DFT results

We ran r²SCAN on FeCr3O7 (R-3) and found that its magnetic moment per atom is 0.18 μ_B/atom.
We ran LDA+U on TiVO4 (P-421m) and found that its magnetic moment per atom is 0.17 μ_B/atom.
We ran PBE on tetragonal RbYCuN2 (P-4m2, no. 115) and found that its magnetic moment per atom is 0.18 μ_B/atom.
When a sheet of HfVS4 (in-plane uniaxial ε = -1.6%, ⊥ shortest lattice translation) is calculated with PBEsol, the magnetic moment per atom is 0.17 μ_B/atom.
We ran PBE+U on K2CoSi2O6 (C2221) and found that its magnetic moment per atom is 0.27 μ_B/atom.
We ran PBE+U on rhombohedral Rb2Ni3GeF12 (R-3m, no. 166) and found that its magnetic moment per atom is 0.11 μ_B/atom.
We ran rVV10 on monoclinic Fe3CoNi8 (P2/m, no. 10) and found that its magnetic moment per atom is 1.25 μ_B/atom.
When cubic V6Co6C (Fd-3m, no. 227) is calculated with PBE, the magnetic moment per atom is 0.00 μ_B/atom.
When tetragonal Fe2Co3Ni3 (P-4m2, no. 115) is calculated with PBEsol, the magnetic moment per atom is 1.46 μ_B/atom.
We ran PBE on tetragonal Sr2RuHfO6 (P4/mmm, no. 123) and found that its magnetic moment per atom is 0.20 μ_B/atom.
When rhombohedral Ni2HfTiO6 (R3, no. 146) (+1.6% biaxial strain parallel to (0001)) is calculated with PBEsol+U, the magnetic moment per atom is 0.40 μ_B/atom.
We ran r²SCAN on monoclinic Mn2CuAs2O8 (P21/c, no. 14) and found that its magnetic moment per atom is 0.69 μ_B/atom.